Calculations on the Ar–vacancy complex in cubic W in Im3̄m, no. 229 with r²SCAN (remark: not checked against measurements; the small cell strains the interstitial, raising its energy) yield a log10 of the vacancy concentration per host atom required to trap 50% of the Ar at 100 °C of -121.5, a log10 of the vacancy concentration per host atom required to trap 50% of the Ar at 400 °C of -67.6 and a log10 of the vacancy concentration per host atom required to trap 50% of the Ar at 800 °C of -42.6.
Calculations on the bound Ar–vacancy pair, with the vacancy on the Ru site, in tetragonal O₂Ru in P4₂/mnm, no. 136 with PBEsol on rescaled r2SCAN geometries (remark: not checked against measurements; run without spin, though r2SCAN would give the crystal moments; the small cell strains the interstitial, raising its energy) yield a log10 of the vacancy concentration per host atom required to trap 50% of the Ar at 100 °C of -65.1, a log10 of the vacancy concentration per host atom required to trap 50% of the Ar at 400 °C of -36.1 and a log10 of the vacancy concentration per host atom required to trap 50% of the Ar at 800 °C of -22.6.